formula; symmetry; lab value; theory; result
AlCY; Cmcm, No. 63; -; rev-vdW-DF2; "ρ_calc 4.37 g/cm³; formation energy ΔEcp relative to the most competing phases -14 meV/atom; DOS(EF) 0.13 per eV per atom"
Ag₂GeHgS₄; Pc, No. 7; Ag2GeHgS4 (orthorhombic): density 5.629 g/cm³ (calculated from X-ray cell); r²SCAN+rVV10; "ρ_calc 5.63 g/cm³; formation energy ΔEcp relative to the most competing phases -6 meV/atom; cohesive energy 3.22 eV/atom"
Sc4SbS3; R-3m; -; r²SCAN+rVV10; "ρ_calc 4.30 g/cm³; formation energy ΔEcp relative to the most competing phases 51 meV/atom; cohesive energy 5.47 eV/atom; DOS(EF) 0.48 per eV per atom"
ZrPdAl; Amm2; -; GGA-PBEsol; "ρ_calc 7.38 g/cm³; formation energy ΔEcp relative to the most competing phases 66 meV/atom; DOS(EF) 0.90 per eV per atom"
beta-AsLi₃O₄; -; density 3.07 g/cm³ (orthorhombic, 288 K); r²SCAN+rVV10; "ρ_calc 3.24 g/cm³; formation energy ΔEcp relative to the most competing phases -146 meV/atom; cohesive energy 4.53 eV/atom"
CaHf4Se8; R-3m; -; r²SCAN+rVV10; "ρ_calc 6.98 g/cm³; formation energy ΔEcp relative to the most competing phases 8 meV/atom; cohesive energy 5.52 eV/atom; DOS(EF) 0.31 per eV per atom"
Ba₂NaO; Cmme, No. 67; -; r²SCAN+rVV10; "ρ_calc 2.93 g/cm³; formation energy ΔEcp relative to the most competing phases -7 meV/atom; cohesive energy 3.54 eV/atom; DOS(EF) 0.49 per eV per atom"
Fe₂MnSn₃; Cmmm, No. 65; -; r²SCAN; "ρ_calc 7.74 g/cm³; formation energy ΔEcp relative to the most competing phases 40 meV/atom; cohesive energy 3.70 eV/atom; DOS(EF) 0.62 per eV per atom"
ClSb₂Te; R3̄m, No. 166; -; r²SCAN+rVV10; "ρ_calc 5.21 g/cm³; formation energy ΔEcp relative to the most competing phases 35 meV/atom; cohesive energy 2.71 eV/atom"
α-N₄Si₃; P31c, No. 159; density 3.18 g/cm³ (α, x-ray diffraction), cohesive energy 3993.2 kJ/mol (α); r²SCAN+rVV10; "ρ_calc 3.20 g/cm³; formation energy ΔEcp relative to the most competing phases -515 meV/atom; cohesive energy 6.14 eV/atom"
GaNTiV; P3̄m1, No. 164; -; r²SCAN; "ρ_calc 6.21 g/cm³; formation energy ΔEcp relative to the most competing phases 37 meV/atom; cohesive energy 5.34 eV/atom; DOS(EF) 0.45 per eV per atom"
Li₂Sn; Cmcm, No. 63; -; r²SCAN; "ρ_calc 3.94 g/cm³; formation energy ΔEcp relative to the most competing phases 6 meV/atom; cohesive energy 2.55 eV/atom; DOS(EF) 0.16 per eV per atom"
Ag₈Bi₇F₃₂Nb; I4/mmm, No. 139; -; r²SCAN0; "ρ_calc 7.09 g/cm³; formation energy ΔEcp relative to the most competing phases 80 meV/atom"
KAg3Te2; C2/m; -; r²SCAN+rVV10; "ρ_calc 6.30 g/cm³; formation energy ΔEcp relative to the most competing phases -3 meV/atom; cohesive energy 2.99 eV/atom"
Ba₂Cu₂S₃; C2/m, No. 12; -; r²SCAN+rVV10; "ρ_calc 4.65 g/cm³; formation energy ΔEcp relative to the most competing phases 83 meV/atom; cohesive energy 4.57 eV/atom"
GaLa₃Se₂; Fddd, No. 70; -; r²SCAN+rVV10; "ρ_calc 6.09 g/cm³; formation energy ΔEcp relative to the most competing phases 62 meV/atom; cohesive energy 5.23 eV/atom; DOS(EF) 0.41 per eV per atom"
Fe₃NNi; Pm3̄m, No. 221; -; r²SCAN+rVV10; "ρ_calc 7.53 g/cm³; formation energy ΔEcp relative to the most competing phases 53 meV/atom; cohesive energy 4.97 eV/atom; DOS(EF) 0.72 per eV per atom"
B1 CaO; -; density 3.34 g/cm³ (cubic, 298 K); r²SCAN; "ρ_calc 3.38 g/cm³; formation energy ΔEcp relative to the most competing phases -963 meV/atom"
Cu₁₉Sn₁₆; P1, No. 1; -; r²SCAN+rVV10; "ρ_calc 8.44 g/cm³; formation energy ΔEcp relative to the most competing phases 10 meV/atom; cohesive energy 3.83 eV/atom; DOS(EF) 0.34 per eV per atom"
Cu₃PdSm₄; Pmm2, No. 25; -; r²SCAN; "ρ_calc 8.15 g/cm³; formation energy ΔEcp relative to the most competing phases 8 meV/atom; DOS(EF) 0.68 per eV per atom"
Nb₆O₁₆Sr; Amm2, No. 38; -; r²SCAN; "ρ_calc 5.04 g/cm³; formation energy ΔEcp relative to the most competing phases 19 meV/atom; cohesive energy 6.70 eV/atom"
Ni₄PaPt; F4̄3m, No. 216; -; r²SCAN; "ρ_calc 13.50 g/cm³; formation energy ΔEcp relative to the most competing phases -58 meV/atom; cohesive energy 5.65 eV/atom; DOS(EF) 0.59 per eV per atom"
GeV₅; Cmmm, No. 65; -; GGA-PBEsol; "ρ_calc 6.95 g/cm³; formation energy ΔEcp relative to the most competing phases 60 meV/atom; DOS(EF) 0.85 per eV per atom"
Cu₂GeSeTe₂; Imm2, No. 44; -; r²SCAN; "ρ_calc 5.90 g/cm³; formation energy ΔEcp relative to the most competing phases 29 meV/atom; cohesive energy 3.28 eV/atom; DOS(EF) 0.20 per eV per atom"
Cu₆GeZn; Pmm2, No. 25; -; r²SCAN; "ρ_calc 8.90 g/cm³; formation energy ΔEcp relative to the most competing phases 10 meV/atom; cohesive energy 3.62 eV/atom; DOS(EF) 0.29 per eV per atom"
CrNi₃Sb₄; P3̄m1, No. 164; -; r²SCAN; "ρ_calc 8.19 g/cm³; formation energy ΔEcp relative to the most competing phases 21 meV/atom; cohesive energy 3.66 eV/atom; DOS(EF) 0.45 per eV per atom"
RhRu₆₃; Fmm2, No. 42; -; r²SCAN; "ρ_calc 12.44 g/cm³; formation energy ΔEcp relative to the most competing phases 2 meV/atom; cohesive energy 6.28 eV/atom; DOS(EF) 0.73 per eV per atom"
Ti6GaC; R-3; -; r²SCAN; "ρ_calc 4.93 g/cm³; formation energy ΔEcp relative to the most competing phases 94 meV/atom; cohesive energy 5.20 eV/atom; DOS(EF) 0.65 per eV per atom"
Ca₂RuZn₃; R3̄m, No. 166; -; r²SCAN; "ρ_calc 5.62 g/cm³; formation energy ΔEcp relative to the most competing phases -8 meV/atom; cohesive energy 2.74 eV/atom; DOS(EF) 0.46 per eV per atom"
In₂La₅; C2/c, No. 15; -; r²SCAN; "ρ_calc 6.54 g/cm³; formation energy ΔEcp relative to the most competing phases 43 meV/atom; cohesive energy 3.89 eV/atom; DOS(EF) 1.04 per eV per atom"
CuInTe2; I-42d; density 6.1 g/cm³ (chalcopyrite), cohesive energy 2.78 eV per atom (heat of atomization); r²SCAN; "ρ_calc 5.94 g/cm³; formation energy ΔEcp relative to the most competing phases -34 meV/atom; cohesive energy 3.07 eV/atom"
Au2Ga2TeS3; C2; -; r²SCAN; "ρ_calc 6.71 g/cm³; formation energy ΔEcp relative to the most competing phases 147 meV/atom; cohesive energy 3.35 eV/atom"